RbLiInF5 (C2/c) was studied in r²SCAN, where its energy above hull (E_hull) equals 25 meV atom⁻¹, its cohesive energy equals 4.12 eV/atom and its calculated density equals 3.82 g/cc.
YSc2Ga4 (I4/mmm) was studied in r²SCAN, where its E_form equals -0.67 eV/atom.
Y3Mg3Ag2Ga (P-62m) was studied in r²SCAN, where its interband contribution to ε_2 at 3 eV equals 7.2 and its interband contribution to ε_2 at 5 eV equals 5.7.
Within r²SCAN, Sc3ZnC (Pm-3m) is found to have a mean Bader basin volume V_Bader of Sc of 12.3 Å³, a mean Bader basin volume V_Bader of Zn of 35.6 Å³ and a mean Bader basin volume V_Bader of C of 18.1 Å³.